Simulation summary

r²SCAN+D3(BJ) predicts that Ir2 La4 Rh1(001) surface [C2/m, monoclinic] (12.6 Å slab) has a D(E) averaged from about 0.2 eV below to about 0.2 eV above E_F of 0.597 states/eV per atom.
OFR2 predicts that Pd_Ni (site 4 of 4) in Co7 Ni4 Ru1 [P3m1, trigonal] (25% Pd doping) has a D(E) averaged from about 0.4 eV below to about 0.4 eV above E_F of 1.013 states/eV per atom, a spin polarization ratio near the Fermi energy of -49.58 %, a M_tot per cell of 13.57 μB and a largest single-site spin moment (m_max) of 1.782 μB.
r²SCAN+rVV10 gives As_Te (next to 3 Ba, 2 Ca and 1 Sr) in Ba2 Ca1 Sr1 Te4 [P2/m, monoclinic] (12.5% As doping) a M_tot per cell of 1 μB and a largest single-site spin moment (m_max) of 0.606 μB.
HSE06 predicts that Bi2 Mg6 N1 [Fm-3m, cubic] has a D(E) averaged from about 0.4 eV below to about 0.4 eV above E_F of 0.294 states/eV per atom.
r2SCAN predicts that In1 O4 W1(010) surface [P21/c, monoclinic] (7.2 Å slab) has a workfunction of 5.30 eV.
r²SCAN+D3(BJ) predicts that S7 Se3 Sn4 Ti1 [P3m1, trigonal] has a calculated largest energy gap near the Fermi level of 0.521 eV and a calculated occupied-unoccupied gap of 0.521 eV.
r²SCAN+SOC predicts that Ba1 Ge1 Ir1(100) surface [P4/nmm, tetragonal] (6.3 Å slab) has a D(E) averaged from about 0.2 eV below to about 0.2 eV above E_F of 0.465 states/eV per atom.
HSE12s gives W [Pm-3n] (remark: doubtful: the average over energy may be far from the value at the Fermi level itself, and can even change the other way) a D(E) averaged from about 0.4 eV below to about 0.4 eV above E_F of 0.274 states/eV per atom.
LDA gives a sheet of YHBrI [P63mc] (1 layer) (remark: doubtful) an ionization potential (IP) of 6.27 eV.
r2SCAN gives Ge1 Si3(001) surface [Pmmn, orthorhombic] (hydrogen-terminated film, 21.9 Å thick) an ionization potential (IP) of 4.81 eV.
r²SCAN+SOC gives Cu_Sc in B1 scandium monosulphide (sublattice concentration 1/16) (remark: doubtful) an energy of substitution of 2.67 eV.
BEEF-vdW gives neutral Vac_Al in Al1 Co1 Ti1 [Cmcm, orthorhombic] (36-atom supercell, referenced to the pure elements) (remark: doubtful: it includes the strain energy of another functional's geometry) a ΔE_f of 3.00 eV.
PBEsol predicts that Hf_Nb in β-niobium hemicarbide (sublattice concentration 1/18) has a D(E) averaged from about 0.4 eV below to about 0.4 eV above E_F of 0.524 states/eV per atom.
HSE06 gives neutral Vac_S (6-fold site) in La1 Ni1 S3 Sc1 [P21/m, monoclinic] (24-atom supercell) (remark: doubtful) a M_tot per cell of 0.500 μB and a largest single-site spin moment (m_max) of 0.230 μB.
r2SCAN predicts that the (11-20) surface of Cd3ZnS4 [R3m] (4.0 Å film) has a calculated direct band gap of 2.622 eV.
r2SCAN gives Sn_Al in Al1 Ga2 Sb3 [P31m, trigonal] (sublattice concentration 1/6) (remark: doubtful) an energy of substitution of 1.13 eV.